Formula; Symmetry; Case; Method; Remark; Result
TaNb3Au2; Amm2, No. 38; -; DFT-r2SCAN; -; formation enthalpy -0.15 eV/atom
LaScGa2; P4/mmm; +0.5% uniaxial strain along [001]; DFT (LDA); -; average volume per atom 21.0 Å³/atom
Zn7Rh; Fm-3m, No. 225; -; DFT (LDA); doubtful; density of states within about 0.2 eV of the Fermi energy 0.317 states/eV per atom
Ca3AlGa2Si2NbO14; C2, No. 5; under uniaxial strain of -0.5% in the [100] direction; DFT-r2SCAN; -; ε_s 20.5
LuRhF6; R-3; -; DFT-HSE06; "doubtful: it relaxed to a cell whose proportions differ from the given one's by over 8%; without LO-TO splitting"; ω_max(Γ) 649 1/cm
Ba2YSbO6; Fm-3m; on the lattice of Ba2ScSbO6; DFT (LDA); -; wavenumber of the lowest-lying optical phonon at the Brillouin zone centre (negative if imaginary) -57.58 1/cm
Ag2HgSnS4; I-42m, No. 121; under uniaxial strain of -0.5% in the [001] direction; DFT-r2SCAN; without LO-TO splitting; ω_max(Γ) 334 1/cm
Pb3HgSn2S6; C2/m, No. 12; -; HISS+SOC; -; computed minimum direct energy gap 0.659 eV
HfTiTa4; F-43m; -; DFT-HSE06; -; density of states within about 0.2 eV of the Fermi energy 2.012 states/eV per atom
ZrNi5As; P4/mmm; -; r²SCAN+rVV10; -; average volume per atom 13.0 Å³/atom
In6PAs3Sb2; P3m1, No. 156; -; DFT-PBEsol; -; "elastic stiffness c44 19.55 GPa; Poisson's ratio (Voigt–Reuss–Hill average) 0.305; theoretical Vickers hardness (H_v, empirical model) 3.461 GPa; speed of sound (longitudinal, polycrystalline) 3.848 km s⁻¹; S-wave velocity of the polycrystalline material 2.037 km s⁻¹; elastic Debye temperature θ_D 218.7 K"
ThCdNAs; R-3m, No. 166; under uniaxial strain of +1.5% in the [11-20] direction, other dimensions fixed; DFT-r2SCAN; -; wavenumber of the lowest-lying optical phonon at the Brillouin zone centre (negative if imaginary) 59.44 1/cm
LaYOs2Ge2Si4; Amm2, No. 38; -; DFT-r2SCAN; -; density of states within about 0.2 eV of the Fermi energy 0.362 states/eV per atom
LaCu2InO4; P-3m1; -; vdW-DF-C09; doubtful: the gap is so narrow that the bands may be inverted; CBM effective mass 0.39 m₀
CdZnSn2O6; R3, No. 146; -; DFT-HSE06; -; formation enthalpy -1.50 eV/atom
TiPd2Zn3; P4mm, No. 99; -; DFT-HSE06; -; total magnetic moment per atom 0.17 μB per atom